Computed values

With r²SCAN, we obtain for the (01-12) surface of L11 PtAg (R-3m) a vacuum work function of 4.9 eV.